Computed values

karrooite (MgTi2O5) [Cmcm] | r2SCAN's bands and phonons, by Fröhlich's formula | Fröhlich coupling α of the more strongly coupled carrier, with r2SCAN's phonons: 3.4
Ba2YGaTe5 [Cmc21] | r2SCAN's bands and phonons, by Fröhlich's formula | Fröhlich coupling α of the more strongly coupled carrier, with r2SCAN's phonons: 1.5
luzonite Ga0.75Al0.25As | r2SCAN's bands and phonons, by Fröhlich's formula | Fröhlich coupling α of the more strongly coupled carrier, with r2SCAN's phonons: 0.2